Simulation summary

formula & symmetry & theory & calculated bandgap energy [eV] \\
\hline
PbS2 & I4/mcm & HSE06 with spin-orbit coupling & 0.25 \\